compound  case  theory  remark  ε<sub>∞</sub> along a  electronic dielectric constant ε<sub>∞</sub> along b  ε^∞_cc
Sr-alloyed rock-salt CaO containing 8 Sr in place of Ca per 16 formula units  one quasirandom arrangement, vanishing stress tensor, sp. gr. P1, pseudocubic directions labeled so that a ≤ b ≤ c  PBEsol on r2SCAN+rVV10 geometries  this method missed its lab check  3.87  3.87  3.87
anatase TiO<sub>2</sub> co-doped with 1 Er and 1 Ta on Ti sites per 16 formula units  most stable configuration found, fully relaxed cell, P1 symmetry, ideal anatase axes with a ≤ b  LDA  the same calculation in PBEsol on the r2SCAN+rVV10 structure missed its lab check  6.54  6.50  5.94
perovskite BaZrO3 with 1 W for Zr and 1 Ba vacancy in 8 formula units  lowest arrangement found, stress-free, space group R3m, pseudocubic axes a ≤ b ≤ c  LDA  the same calculation in PBEsol on the r2SCAN+rVV10 structure missed its lab check  5.00  5.00  5.00
Ca-alloyed rock-salt BaO containing 1 Ca in place of Ba per 16 formula units  space group R3m, zero stress, pseudocubic axes with a ≤ b ≤ c  PBEsol on r2SCAN+rVV10 geometries  this method missed its lab check  4.27  4.27  4.27
perovskite GdScO3  (111) film at +2% biaxial strain, space group P21/c, pseudocubic axes a ≤ b ≤ c  PBEsol on r2SCAN+rVV10 geometries  this method missed its lab check  4.92  4.92  4.67
BaZrO<sub>3</sub> (perovskite, 8 f.u.) with 1 In-for-Zr and 1 Ta-for-Zr substitutions  most favorable arrangement found, cell and ions relaxed, space group P-1, referred to pseudo-cubic axes a ≤ b ≤ c  LDA  the same calculation in PBEsol on the r2SCAN+rVV10 structure missed its lab check; its symmetry isn't settled  4.89  4.88  4.94
TiO<sub>2</sub> in the rutile structure with Ti partially replaced by Ga and P (1 and 1, respectively, in 16 formula units)  lowest-energy configuration in the search, zero-stress geometry, symmetry P1, a ≤ b along the parent rutile axes  PBEsol on r2SCAN+rVV10 geometries  this method missed its lab check; the rutile cell can't hold a distortion that may lower it  6.39  6.45  7.69
a (001) superlattice of anatase TiO2 and SnO2  2 and 1 cation planes in turn, stress-free, space group I41/amd, the ideal anatase cell's axes a ≤ b  LDA  the same calculation in PBEsol on the r2SCAN+rVV10 structure missed its lab check  5.86  5.86  5.41
rutile TiO2 with 2 In for Ti and 1 O vacancy in 24 formula units  lowest arrangement found, stress-free, space group P1, the ideal rutile cell's axes a ≤ b  PBEsol  the same calculation in PBEsol on the r2SCAN+rVV10 structure missed its lab check; the rutile cell can't hold a distortion that may lower it  6.53  6.49  7.75
superlattice of alternating (001) layers of perovskite SrTiO<sub>3</sub> and SrZrO<sub>3</sub>  3 then 1 cation planes, unstressed, s.g. Pc, a ≤ b in pseudocubic axes  PBEsol on r2SCAN+rVV10 geometries  this method missed its lab check; its symmetry isn't settled  5.58  5.58  5.73
NaCl-type MgO supercell (16 f.u.) with 2 Zr and 4 Li substituting for Mg  most favorable arrangement found, cell and ions relaxed, space group C2/m, referred to pseudo-cubic axes a ≤ b ≤ c  PBEsol  the same calculation in PBEsol on the r2SCAN+rVV10 structure missed its lab check  3.54  3.51  3.51
potassium- and Nb-codoped perovskite BaTiO<sub>3</sub> (2 K for Ba, 2 Nb for Ti, 8 f.u.)  stress-free SQS, one configuration, sp. gr. Cm, pseudocubic c ≥ b ≥ a  PBEsol on r2SCAN+rVV10 geometries  this method missed its lab check  5.96  5.96  5.58